revPBE predicts that Sr2CaTi2O7 [I4mm] has a CBM effective mass of 0.61 m₀.
DFT (LDA) predicts that ordered WS1.25Se0.75 [No. 156] (-0.5% isotropic strain within the (0001) plane) has a CBM effective mass of 0.48 m₀.
TPSS gives ordered Ge0.25Si0.75 [No. 156] (at a pressure of 1 GPa) a CBM effective mass of 0.28 m₀.
mBJ gives Li4GeCO6 [No. 5] (at a pressure of 4 GPa) a CBM effective mass of 2.04 m₀.
DFT (LDA) gives cubic ZrO2 a CBM effective mass of 0.71 m₀.
revTPSS predicts that Ga2Al2B3As7 [No. 119] (remark: doubtful) has a CBM effective mass of 0.29 m₀.
DFT (LDA) predicts that ordered In0.5Sc0.5N [No. 115] has a CBM effective mass of 0.27 m₀.
DFT-PBEsol gives Ba2PbHfO6 [No. 123] a CBM effective mass of 0.20 m₀.
mBJ predicts that KLaHf2O6 [Amm2] (at 8 GPa) has a CBM effective mass of 4.69 m₀.
DFT-r2SCAN predicts that ordered Si0.5Ge2.5N4 [No. 6] (+3% isotropic strain within the (001) plane) has a CBM effective mass of 0.27 m₀.
PBE+D3(BJ) predicts that LuAgPF [No. 160] has a CBM effective mass of 1.10 m₀.
DFT-PBEsol predicts that BaMoS4 [No. 88] (uniaxially strained by -3% along [001], zero transverse strain) (remark: doubtful: the result may have an error that comes from the set-up or the analysis) has a CBM effective mass of 1.46 m₀.
DFT-r2SCAN predicts that 33R-SiC (uniaxially strained by -1.5% along [11-20]) has a CBM effective mass of 0.46 m₀. Experimentally, unstrained SiC (α, wurtzite, P63mc) has an electron mass of 0.6 m_e.
DFT-PBE predicts that NaLiTa2O6 [R3] (-2% biaxial strain in the (10-10) plane) (remark: doubtful) has a CBM effective mass of 0.78 m₀.
DFT-r2SCAN predicts that Cs2SnGeBr6 [No. 83] has a CBM effective mass of 0.10 m₀.
DFT-PBEsol gives Pb4Zr2Sb2O13 [No. 44] a CBM effective mass of 0.36 m₀.
DFT-PBE predicts that Li2TaNbO6 [No. 5] (-1.5% isotropic strain within the (001) plane) has a CBM effective mass of 1.66 m₀.
DFT-r2SCAN predicts that Mg3Cd3SeTe5 [No. 156] has a CBM effective mass of 0.17 m₀.
DFT-PBEsol gives MgZn2Se3 [Imm2] (+1.5% uniaxial strain along [001]) a CBM effective mass of 0.12 m₀.
DFT (LDA) predicts that MgS [No. 186] has a CBM effective mass of 0.25 m₀.
TASK predicts that In2GaP3 [No. 119] ((110) in-plane biaxial strain of -3%, no out-of-plane cell relaxation) has a CBM effective mass of 0.26 m₀.
AM05 predicts that a 2D slab of InGaSeTe has a CBM effective mass of 0.16 m₀.
DFT-PBEsol predicts that ordered Ge2.5Sn0.5N4 [No. 6] (+1% isotropic strain within the (100) plane) has a CBM effective mass of 0.19 m₀.
DFT-PBE gives orthorhombic tridymite (SiO2) [C2221] a CBM effective mass of 0.56 m₀. Experiment gives SiO2 (amorphous) an electron mass of 0.5 m_e (film, tunnelling effective mass, thermally grown thin oxide, Fowler-Nordheim tunnelling).
PW91 predicts that Cu3TaAs2I2 [Cmm2] (-1.5% biaxial strain in the (010) plane) (remark: doubtful) has a CBM effective mass of 1.02 m₀.
PBE+D3(BJ) predicts that rock-salt AgCl [Fm-3m] (+0.8% biaxial strain in the (111) plane) has a CBM effective mass of 0.27 m₀. Experimentally, unstrained AgCl (Fm-3m) has an electron mass of 0.43 m_e (polaron).
DFT-PBE gives Zn4SnSiO8 [No. 82] a CBM effective mass of 0.27 m₀.
DFT-PBEsol gives Ag2In2GeS6 [No. 9] a CBM effective mass of 0.18 m₀.
optB88-vdW predicts that W2Se3Te [P3m1] has a CBM effective mass of 0.49 m₀.
rSCAN predicts that ordered AlAs0.5Sb0.5 [No. 115] has a CBM effective mass of 0.18 m₀.
DFT-r2SCAN gives Ga4Al2P5As [Pmm2] (-1% uniaxial strain along [010]) a CBM effective mass of 0.39 m₀.
DFT-PBEsol predicts that PbLaScO4 [No. 107] has a CBM effective mass of 0.49 m₀.